With r2SCAN meta-GGA, we obtain for the Σ41 (910)[001] symmetric tilt grain boundary in bcc Nb (remark: not checked against measurements) an ideal work of cleavage of the bulk crystal on the GB planes of 4.94 J/m^2.
Calculations on Al2 Hf3 (P4_2/mnm) with r2SCAN+rVV10//rev-vdW-DF2 (remark: not checked against measurements) yield a ΔG_f(200 °C), harmonic approximation of -0.368 eV per atom, a ΔG_f(300 °C), harmonic approximation of -0.366 eV per atom and a ΔG_f(400 °C), harmonic approximation of -0.364 eV per atom.
With r2SCAN+rVV10, we obtain for rock-salt ZnO doped with 16.7 at.% Be (cation basis) (stress-free, one quasi-random Zn40Be8O48 cell) (remark: not checked against measurements) an a lattice parameter of 4.236 Å.
With PBEsol ΔSCF on r2SCAN geometries, we obtain for B on Si's site next to a vacancy of N in beta-Si3N4 (P63/m) (charge 0, on the N site with 3 Si at 1.73 Å, atom: N with 1 B at 1.47 Å and 2 Si at 1.76 Å, 1.5 Å from the defect) (remark: such values missed their lab check) a ΔE_B(N 1s) relative to the same site in the perfect lattice of 0.24 eV and a N 1s binding energy minus its site-averaged value in the defect-free lattice of 0.33 eV.
With PBEsol ΔSCF on r2SCAN+rVV10 geometries, we obtain for an N atom (bonded to 2 Ta of the surface) of reacted NF3 (split into N (on Ta) and 3 × F (on Ta)) on distorted cubic TaN(100) without adsorbates (coverage 0.65 per nm²) (remark: not checked against measurements; the thin slab distorts; the surface is metastable, as it has a lower form; the slab is probably too thin, so it may be 0.4 eV off; other products may be lower) a N 1s binding energy shift relative to N bonded to 3 F in gas-phase NF3, with the work function of the adsorbate-free surface added of -14.05 eV.
With r2SCAN+rVV10, we obtain for an inhibitor layer of butylamine (bound by BuNH2 + OH* → C4H10N* + H2O) on a-HfO2 (6.7 OH/nm²) (1.19 nm² cell) (remark: this method missed its lab check on layers' densities and losses; one patch of a glass that a learned potential made) a reaction energy per added molecule from 0 to 0.8 per nm² of 0.34 eV, a reaction energy per added molecule from 0.8 to 1.7 per nm² of 0.41 eV, a reaction energy per added molecule from 1.7 to 2.5 per nm² of 0.32 eV and a reaction energy per added molecule from 2.5 to 3.3 per nm² of 0.46 eV.
Calculations on O impurity at the Σ9 (114)[1-10] symmetric tilt grain boundary in face-centered cubic Cu (one solute atom per 1.08 nm²) with GGA-PBEsol (remark: the same calculation in r2SCAN missed its lab check) yield a min E_seg vs. interstitial solute in bulk Cu (E_seg < 0: segregation favored) of -0.71 eV.
With transition-state theory on rev-vdW-DF2 on r2SCAN+rVV10 geometries, we obtain for one He atom on free-standing monolayer 1H-MoS2 with two S vacancies, one in each face and as close as they can be (remark: not checked against measurements; bonds of the sheet break open; rough, by a factor of ten or more; no tunnelling) a log10 of the through-sheet barrier-crossing rate (s⁻¹ per pore, from the gas phase at 1 bar, 25 °C) of -61.7 and a log10 of the through-sheet barrier-crossing rate (s⁻¹ per pore, from the gas phase at 1 bar, 400 °C) of -23.6.
With r2SCAN+rVV10, we obtain for the band of the Ru-C stretch of CH bonded to two C and Ru (the higher in wavenumber of 2 such; one mode per cell) at the reacting site after the step Si-H* + RuCp2 → Si-Ru(C5H5)* + CpH on Si(100)-(2×1), with one H on each dimer atom (1.2 nm² cell) (remark: the product may have lower forms) a harmonic wavenumber of 421 1/cm and a harmonic frequency of the deuterated isotopologue (D replacing H) of 396 1/cm.
With r2SCAN+rVV10, we obtain for one Cu atom on free-standing graphene with a single C vacancy, at 2% biaxial tension (where it lands, in a periodic sheet of 71 atoms) a work function on the adatom side of the sheet of 4.34 eV.
With r2SCAN-D4//ωB97X-D3(BJ), we obtain for the gas-phase dissociative ionization e⁻ + SnCl(OH)2 → SnCl(OH) + OH⁺ + 2 e⁻ (remark: not checked against measurements) a thermochemical threshold at 0 K of 14.87 eV.
With PBE0-D3(BJ), we obtain for the gas-phase reaction Ga(CH2Ph)Cl2 → GaCl2 + CH2Ph a r(Ga-C), leaving ligand, reactant geometry of 1.951 Å, a total Wiberg-Mayer bond order to the dissociating ligand of 0.83, a relaxed force constant of the breaking bond of 229 N/m, a q_Bader(LG), reactant (LG = leaving group) of -0.30 e and a vertical bond dissociation energy, electronic energy only of 306 kJ mol⁻¹.
Calculations on the etch step (*O)SiF3 + HF(g) → *OH + SiF4(g) (HF breaking the last Si-O back bond; once the site has reacted with 1 HF) on amorphous SiO2 with 4.1 OH per nm² (at a site where one Si atom starts bonded to F at 1.56, F at 1.57, F at 1.57, O at 1.59 Å, 1.45 nm² cell) with HSE06-D3(BJ)//r2SCAN+rVV10 (remark: not checked against measurements; one patch of a glass that a learned potential made; one site of one small amorphous model; the surface is metastable, as it has a lower form) yield an adsorption energy before reaction (negative if bound) of -0.71 eV, an overall reaction energy, separated reactants to separated products of 0.00 eV, a minimum ΔE_rxn over the sites sampled (separated reactants → separated products) of -0.12 eV, a reaction energy before product desorption, relative to the separated reactants of -0.30 eV and an energy to desorb the gaseous product of 0.30 eV.
Calculations on the reaction SiMe(NMe2)3 → SiMe(NMe2)2* + NMe2* (SiMe(NMe2)3 = tris(dimethylamino)(methyl)silane) on bare molybdenum(110) (1.12 nm² cell) with RPBE//r2SCAN+rVV10 (remark: not checked against measurements) yield an annealed-surface reaction energy, separated reactants to adsorbed products of -0.51 eV.
Calculations on lithium replacing cadmium at the intrinsic stacking fault on the (111) plane in cadmium telluride (F-43m) (charge -1) with r2SCAN meta-GGA yield a Q_Bader(Li), site nearest the fault plane of 0.88 e, a nearest-neighbor distance of Li on the site nearest the fault plane of 2.756 Å, a Q_Bader(Li), far from the fault of 0.88 e and a Li nearest-neighbour distance far from the fault plane of 2.75 Å.
Calculations on the reaction PH3(g) + H* → PH2* + H2(g) (exchange with a surface group; the molecule's H atom bonds to the surface group's H atom, and the rest of the molecule stays on the surface) at a surface P atom on H:GaP(001)-2×2 (one H on each dimer, 1.18 nm² cell) with r2SCAN+rVV10 yield a zero-point energy correction to the activation energy from the adsorbed state of -0.10 eV, a ΔZPE of the transition state relative to the separated reactants of -0.05 eV, a zero-point vibrational contribution to ΔE_ads in the pre-reaction state of 0.04 eV and a zero-point energy correction to the reaction energy from the separated reactants to the separated products of -0.12 eV.